crystal & space group & system & method & remark & ionization potential [eV] \\
\hline
B1 LiCl(110) & - & 10.7 Å thick & PBE+D3(BJ) & - & 6.7 \\
indium aluminum nitride (InAlN₂) & P3m1 & (11-20) slab, 10.0 Å thick & GGA-PBE & - & 5.3 \\
cesium potassium oxide (CsKO) & F-43m & (110) slab, 7.0 Å thick & DFT-LDA & - & 2.6 \\
AgInTe2 & I-42d & (110) surface, 4.5 Å film & DFT-LDA & - & 5.6 \\
Bi3SbTe6 & Cm & sheet, 2 layers & DFT-LDA & - & 4.9 \\
magnesium zinc oxide (MgZn₃O₄) & Cm & (010) slab, 4.9 Å thick & GGA-PBE & - & 5.8 \\
indium gallium selenide (In₅GaSe₆) & Cm & isolated sheet, 1 ML & PBE+D3(BJ) & doubtful & 6.0 \\
HInO₂(100) & Pmn2₁ & 6.7 Å thick & HSE06@PBE & - & 8.1 \\
Ga₃AsSb₂(100) & I-4m2 & 4.2 Å thick & SCAN & - & 4.9 \\
Sc₂InBN₄(010) & Cm & 8.6 Å thick & GGA-PBEsol & doubtful: the cells may differ in a second way, such as a distortion that only some of them made, so their differences needn't come from the stated change & 4.0 \\
TiSiC₂(11-20) & R3m & 4.8 Å thick & HSE03 & - & 4.4 \\
CuPt-ordered AlGaAs₂(11-20) & R3m & 8.0 Å thick & revPBE+D3(BJ) & - & 5.0 \\